Computed values

crystal & space group & system & functional & semilocal electron affinity [eV] & semilocal ionisation energy [eV] \\
\hline
BaLa7Mg5Nb3O24 & P1, #1 & (210)-oriented surface & r2SCAN meta-GGA & 2.45 & 6.21 \\